First-principles data

## amorphous InGaZnO4 quenched at 3 K/ps, O atom (bonded to 3 In and 1 Zn at 2.06 to 2.29 Å), pristine, quenched model 8
r2SCAN results
remark: such values missed their lab check; a learned potential made the glass
nuclear quadrupole coupling constant C_Q of ¹⁷O: 4.91 MHz
EFG asymmetry parameter η: 0.48

## low quartz (SiO2), Ge_Si-C_Si associate, charge -1, spin 1/2, about C1 symmetry, nucleus: Ge with 4 O at 1.80 to 2.00 Å, part of the defect and with the most spin
HSE06 results
remark: this charge is never the stable one
e²qQ/h of ⁷³Ge: 40.5 MHz
EFG asymmetry parameter η: 0.35
Voronoi atomic spin population ρ: 0.464 electrons
atomic s spin population ρs (PAW sphere): 0.241 electrons
l = 1 component of the spin population in the atom's PAW sphere: 0.093 electrons
d-orbital spin population in the atom's PAW sphere: 0.008 electrons

## monoclinic HfO2 in P21/c, Mo_i, spin-polarized, total moment 1 μB at charge state +3 and 2 μB at charge state +2, not the lowest-energy structure but a metastable one at charge state +2
HISS + one-dimensional multiphonon theory with HSE06 coupling results
remark: a lower electronic state was found; other routes probably dominate; such values missed their lab check badly, and real capture can be far faster
direct multiphonon electron capture cross-section at 300 K, charge state +3: 6.7e-19 cm²